DFT results

[PBEsol on HSE06 geometries] bixbyite indium oxide, Ni-for-In substitution (NiIn), charge -1, spin 1, on the In site with 6 O at a mean 2.18 Å, about S6 symmetry, nucleus: In with 6 O at 2.11 to 2.25 Å, 3.81 Å from the atom with the most spin, mean of 6 alike (remark: the isotropic part lacks core polarization): A_iso(¹¹⁵In) = 16.0 MHz, anisotropic ¹¹⁵In hyperfine interaction constant b (A∥ = a + 2b) = 1.04 MHz
[hybrid DFT (HSE06)] IGZO in No. 10, Si–vacancy complex (SiGa–VZn), Ga and Zn ordered in rows, charge 0, spin 1/2, about C1 symmetry, nucleus: In with 6 O at 2.10 to 2.28 Å, 4.59 Å from the atom with the most spin (remark: this charge is never the stable one; the isotropic part lacks core polarization): A_iso(¹¹⁵In) = -13.8 MHz, anisotropic ¹¹⁵In hyperfine interaction constant b (A∥ = a + 2b) = 0.43 MHz